Calculated properties

## Sr₆Au₂NS in P2₁/c
r²SCAN+rVV10 results
resistivity × MFP, worst axis: 48.9 ×10⁻¹⁶ Ω m²

## Ti₅GeSb₃ in P6₃/mcm
DFT (r2SCAN) results
resistivity × MFP, worst axis: 29.4 ×10⁻¹⁶ Ω m²

## Ca2NiIrSn2 in Ibam
DFT (r2SCAN) results
resistivity × MFP, worst axis: 33.3 ×10⁻¹⁶ Ω m²
spin polarization of the current: 8 %

## intermetallic Pt₃Ag₂ in Cm
DFT (r2SCAN) results
resistivity × MFP, worst axis: 20.0 ×10⁻¹⁶ Ω m²

## EuMgSi (europium magnesium silicide) in Pnma
DFT (r2SCAN) results
resistivity × MFP, worst axis: 84.7 ×10⁻¹⁶ Ω m²
spin polarization of the current: 100 %

## Ca₃Zn₂Ge₃ (calcium zinc germanide) in Cmcm
DFT (r2SCAN) results
resistivity × MFP, worst axis: 256 ×10⁻¹⁶ Ω m²

## intermetallic CaZnAl in Pnma
DFT (r2SCAN) results
resistivity × MFP, worst axis: 25.6 ×10⁻¹⁶ Ω m²

## intermetallic Sr₃AgAl₃ in C2/m
DFT (r2SCAN) results
resistivity × MFP, worst axis: 47.4 ×10⁻¹⁶ Ω m²

## Zr₃RhSe (zirconium rhodium selenide) in Cmcm
DFT (r2SCAN) results
resistivity × MFP, worst axis: 39.5 ×10⁻¹⁶ Ω m²

## Sc₂ZrCuO (scandium zirconium copper oxide) in P4/mmm
DFT (r2SCAN) results
resistivity × MFP, worst axis: 25.4 ×10⁻¹⁶ Ω m²

## intermetallic Y₆IrAg₅ in Cmmm
DFT (r2SCAN) results
resistivity × MFP, worst axis: 18.2 ×10⁻¹⁶ Ω m²

## Hf₄ZnC₂As in P-6m2
DFT (r2SCAN) results
resistivity × MFP, worst axis: 55.2 ×10⁻¹⁶ Ω m²

## SrPdAuGe₂ (strontium palladium gold germanide) in I-4m2
DFT (r2SCAN) results
resistivity × MFP, worst axis: 14.4 ×10⁻¹⁶ Ω m²

## intermetallic SrRhPdGa₂ in P4/nmm
DFT (r2SCAN) results
resistivity × MFP, worst axis: 27.1 ×10⁻¹⁶ Ω m²

## Cr₄InGeC₂ in P-6m2
DFT (r2SCAN) results
resistivity × MFP, worst axis: 76.0 ×10⁻¹⁶ Ω m²
spin polarization of the current: -2 %

## intermetallic CaCuSn₂ in Immm
DFT (r2SCAN) results
resistivity × MFP, worst axis: 36.0 ×10⁻¹⁶ Ω m²

## intermetallic PdAgAu in C2
DFT (r2SCAN) results
resistivity × MFP, worst axis: 13.1 ×10⁻¹⁶ Ω m²

## Mg₂NiGe₂ (magnesium nickel germanide) in C2/m
DFT (r2SCAN) results
resistivity × MFP, worst axis: 25.0 ×10⁻¹⁶ Ω m²

## intermetallic Ti₅Ni₇ in P-3m1
DFT (r2SCAN) results
resistivity × MFP, worst axis: 23.8 ×10⁻¹⁶ Ω m²

## Cu₂Au₄GaSb (copper gold gallium antimonide) in R-3m
DFT (r2SCAN) results
resistivity × MFP, worst axis: 15.0 ×10⁻¹⁶ Ω m²

## Sc3AgAl3Si2 in P-62m
DFT (r2SCAN) results
resistivity × MFP, worst axis: 35.1 ×10⁻¹⁶ Ω m²

## intermetallic PdPt₃Ga in Cmcm
DFT (r2SCAN) results
resistivity × MFP, worst axis: 19.1 ×10⁻¹⁶ Ω m²

## Ag₄AuTe₅ (silver gold telluride) in I4/m
r²SCAN+rVV10 results
resistivity × MFP, worst axis: 17.1 ×10⁻¹⁶ Ω m²

## intermetallic Zr₃NbCu₂ in P4/mmm
DFT (r2SCAN) results
resistivity × MFP, worst axis: 38.2 ×10⁻¹⁶ Ω m²

## ThSn2 in Cmcm
DFT (r2SCAN) results
resistivity × MFP, worst axis: 49.3 ×10⁻¹⁶ Ω m²

## intermetallic CuAgGa in P4/nmm
DFT (r2SCAN) results
resistivity × MFP, worst axis: 11.8 ×10⁻¹⁶ Ω m²

## intermetallic TaNbVRh in P4mm
DFT (r2SCAN) results
resistivity × MFP, worst axis: 16.8 ×10⁻¹⁶ Ω m²
spin polarization of the current: -14 %

## intermetallic Zr₆RuCu₅ in Cmmm
DFT (r2SCAN) results
resistivity × MFP, worst axis: 14.3 ×10⁻¹⁶ Ω m²
spin polarization of the current: -20 %

## Ca₆Pd₂AuN (calcium palladium gold nitride) in P2₁/c
DFT (r2SCAN) results
resistivity × MFP, worst axis: 39.7 ×10⁻¹⁶ Ω m²

## intermetallic TiNbAl₂ in P4/mmm
DFT (r2SCAN) results
resistivity × MFP, worst axis: 11.2 ×10⁻¹⁶ Ω m²

## La2Ir4ZnSb3 in P-4m2
DFT (r2SCAN) results
resistivity × MFP, worst axis: 50.3 ×10⁻¹⁶ Ω m²

## TiMoAuAl in Pmmm
DFT (r2SCAN) results
resistivity × MFP, worst axis: 20.8 ×10⁻¹⁶ Ω m²